First-principles data

- gaseous Rh(C2H4)(CO), name: carbonyl(ethylene)rhodium: binary-encounter-Bethe (BEB) theory on Hartree-Fock orbitals with an ωB97M-V threshold (remark: not checked against measurements; Hartree-Fock's electronic state may differ from DFT's) total electron-impact ionization cross section at 10 eV 0.278 Å², total electron-impact ionization cross section at 12 eV 0.976 Å², total electron-impact ionization cross section at 15 eV 2.41 Å², total electron-impact ionization cross section at 20 eV 4.99 Å², total electron-impact ionization cross section at 30 eV 9.05 Å², total electron-impact ionization cross section at 50 eV 12.5 Å²
- amorphous WO3 with 4.1 OH per nm² (a model of tungsten's native oxide), reaction O-H* + HfCp(NMe2)3 → O-Hf(C5H5)(NMe2)2* + HNMe2 (HfCp(NMe2)3 = (cyclopentadienyl)tris(dimethylamido)hafnium), 1.46 nm² cell, gas at 10 Pa: transition-state theory on rev-vdW-DF2//r²SCAN+rVV10 (remark: this method missed its lab check on sticking probabilities; an upper limit; no saddle was found; one patch of a glass that a learned potential made) log10 of the reaction probability per collision (250 °C) 0.0
- elementary step NH3* → NH2* + H* on Rh(111) precovered with 1.9 cyclopentadienyl groups per nm², 1.57 nm² of surface per periodic cell: rev-vdW-DF2 (remark: not checked against measurements) reaction energy (each species adsorbed separately) 0.08 eV
- wz-ZnO with a cation-site Cd concentration of 4.17%, zero pressure, one Zn46Cd2O48 SQS, single-domain state: DFT (LDA) (remark: the same calculation in r2SCAN+rVV10 missed its lab check) piezoelectric constant d33 12.4 pm/V, piezoelectric constant d31 -6.3 pm/V, piezoelectric constant d15 -14.8 pm/V, piezoelectric constant d33,f of a clamped film (along c) 5.74 pm/V
- non-crystalline Al2O3 with 7.2 surface OH groups per square nanometer, tricarbonyl(cycloheptatriene)molybdenum adsorbed, cell footprint 1.11 nm²: r²SCAN+rVV10 (remark: not checked against measurements; one patch of a glass that a learned potential made; the slab has a lower form) molecular adsorption energy (negative if bound) -1.17 eV
- (Si, Ce)-codoped t-HfO2 (P42/nmc) with dopants on 6.25% and 6.25% of cation sites, respectively, fully relaxed Hf28Si2Ce2O64 supercell, one special quasi-random structure: DFT-PBEsol (remark: not checked against measurements; the tetragonal cell is distorted, and is tetragonal only on average; the cell is held, and may deform if free) mean optical permittivity 5.21
- a free-standing (011) film of 8 cation layers cut from polar orthorhombic (Pca21) HfO2, polar axis c, with 1 NH3 taken up on each face per 37 Å² cell: r²SCAN on r²SCAN+rVV10 geometries (remark: not checked against measurements) energy of the crystal that it was cut from relative to the bulk monoclinic (P21/c) phase 61.7 meV per cation
- gas-phase reaction AsBr3 + NH3 → AsBr2(NH2) + HBr: transition-state theory on CCSD(T)//PBE0-D3(BJ) (remark: not checked against measurements; the saddle lies below the separated products; the barrier from the reactants' complex may be much higher) log10 of the rate per molecule in s⁻¹ under 100 Pa of the co-reactant (200 °C) -1.5, log10 of the rate per molecule in s⁻¹ under 100 Pa of the co-reactant (300 °C) -0.7, log10 of the rate per molecule in s⁻¹ under 100 Pa of the co-reactant (400 °C) -0.2